Simulation summary

Formula  Space group  System  experimental value  Method  Remark  Result
In7Te10  R32  -  -  r²SCAN  -  bulk elastic modulus 15 GPa
Tb2Ti2O5S2  I4/mmm  -  -  r2SCAN+rVV10  4f moments left out  net magnetic moment μ 0.00 Bohr magnetons per atom
La7PBr12  R-3  -  -  r2SCAN+rVV10  -  formation energy from the elements -2.07 eV atom⁻¹
GaAlN2  Pna21  temperature: 300  -  r2SCAN+rVV10  -  lattice thermal conductivity along the c axis at room temperature (BTE, r2SCAN) 114.98 W/(m K)
Cu3MgV4O14  P1  -  -  r2SCAN+U  the magnetic order is undecided  maximum magnetic moment on an individual atom 0.73 μ_B; J_s 0.04 T; energetic preference for ferromagnetism over the lowest-lying alternative ordering -5 meV per magnetic atom
Ba2HfO4  I4/mmm  -  -  r²SCAN  -  bulk elastic modulus 120 GPa
Fe4CoAl5  P4/mmm  -  -  r²SCAN  -  net magnetic moment μ 0.00 Bohr magnetons per atom
Ni2SbTe  P-6m2  -  -  r²SCAN  -  formation energy from the elements -0.20 eV atom⁻¹
Bi3(TeO6)(BO3)  P63  (11-20) surface  -  r²SCAN  -  surface energy γ 0.67 J/m^2
SrSn3O4  P-62c  -  -  HSEsol  -  mean atomic volume 17.4 Å3/atom
beta-GaS  -  -  -  derived from AMSET without the carriers' screening of phonons (r2SCAN's bands fitted to HSE06's, with spin-orbit coupling), and from the phonons' Boltzmann equation (r2SCAN+rVV10)  -  maximum n-type thermoelectric figure of merit at 600 K (κ_L scaled from 300 K) 0.103
InTa3O9  P21/m  temperature: 300, mass of: In, mass: 45.0  -  Boltzmann equation in r2SCAN, with In's mass set to 45  -  κ_l,avg (300 K, BTE, r2SCAN, mass of one element modified) 3.16 W/(m K); r2SCAN Boltzmann-transport lattice thermal conductivity κ_l along the best-conducting direction at room temperature after mass substitution on one element 4.72 W/(m K); r2SCAN BTE phonon thermal conductivity κ_ph in the direction of poorest heat conduction at room temperature, with one element assigned a different mass 2.07 W/(m K); lattice thermal conductivity anisotropy κ_max/κ_min at room temperature with one element's mass changed (BTE, r2SCAN) 2.28; mean phonon thermal conductivity of the isotopically pure crystal at room temperature from the Boltzmann transport equation in r2SCAN, with the mass of one element altered 3.16 W/(m K); mean relative phonon linewidth at room temperature (BTE, r2SCAN, one element's mass changed) 3.91 %
Ba5Al9  R-3m  -  -  r²SCAN  -  net magnetic moment μ 0.00 Bohr magnetons per atom
ScPtCu2  I4/mmm  spin-orbit: if heavy  -  the Boltzmann equation for a metal (r2SCAN, scaled by Ziman's formula, with PBEsol's spin-orbit correction)  -  phonon contribution to the resistivity at 77 K from Ziman's formula with the r2SCAN functional and any spin-orbit coupling (SOC) correction 1.81 μΩ cm
SrAl2Se4  Cccm  -  -  r2SCAN+rVV10  -  formation energy from the elements -1.47 eV atom⁻¹
Ca4RhIn  F-43m  -  -  r²SCAN  -  density 3.58 g/cm3; energy above the convex hull of competing phases 38 meV atom⁻¹; cohesive energy 3.08 eV atom⁻¹; DOS at the Fermi level 0.59 per eV per atom
Ge4SeS3  P-1  temperature: 600, bands: hse06, doping: 19  -  Boltzmann transport at a constant relaxation time (r2SCAN's bands fitted to HSE06's, with spin-orbit coupling)  -  S (p = 10¹⁹ cm⁻³, T = 600 K, constant τ) 443 μV K⁻¹; hole conductivity effective mass at 600 K and a carrier concentration of 10¹⁹ cm⁻³ 0.98 m0; p-type complexity factor N_v*K* at 600 K and p = 10¹⁹ cm⁻³ 2.0; (S²σ)_max for hole doping (CRTA, τ = 10 fs, T = 600 K) 31.5 μW/(cm K²); maximum p-type power factor along the best axis at 600 K (τ = 10 fs) 46.5 μW/(cm K²); thermoelectric power factor (PF) anisotropy ratio, best/worst axis, with hole doping optimised for the best axis (T = 600 K) 2.5
(0 1 0) AgGe2Te3 surface  Immm  -  -  r2SCAN+rVV10  -  surface energy γ 0.42 J/m^2
rocksalt BaSe  -  -  band gap = 3.42 eV (NaCl type, single crystal, 2 K, indirect, X conduction band to Gamma valence band)  HSE  -  computed E_gap 2.81 eV
Cu4HfSe4  I-42m  -  -  strained cells' levels (r2SCAN, without spin-orbit coupling)  -  deformation potential constant E_1 for electrons 4.8 eV
ZnTiNb2O8  C2/c  (110) surface  -  r2SCAN+rVV10  -  surface energy γ 1.22 J/m^2
NiTi2O2(PO4)2  P21/c  temperature: 300, grain: 20, mass of: Ni, mass: 26.0  -  Boltzmann equation in r2SCAN+U, with Ni's mass set to 26  without scattering by spins  κ_l,avg (300 K, BTE, r2SCAN+U, mass of one element modified) 6.33 W/(m K); lattice thermal conductivity along the most conductive direction at room temperature from the Boltzmann transport equation (r2SCAN+U, atomic mass of one element changed) 7.10 W/(m K); minimum over directions of the lattice thermal conductivity κ_l at room temperature from r2SCAN+U Boltzmann transport with mass substitution on one element 5.81 W/(m K); ratio of highest to lowest directional lattice thermal conductivity at room temperature from the Boltzmann transport equation with r2SCAN+U and a modified atomic mass for one element 1.22; directionally averaged lattice thermal conductivity of the isotopically pure crystal at room temperature from the Boltzmann transport equation using r²SCAN+U, with an altered atomic mass for one element 6.35 W/(m K); κ_lat(300 K) along the a axis from the BTE with r2SCAN+U force constants and mass substitution on one element 6.46 W/(m K)
Hf3Ti2Al3  R-3m  (10-17) surface  -  r²SCAN  -  work function 3.74 eV
CaRhBi  Pnma  -  -  Meep, on r2SCAN+rVV10  -  wire-grid polarizer extinction ratio at 193 nm 23.4 dB; wire-grid polarizer transmittance at 193 nm 28 %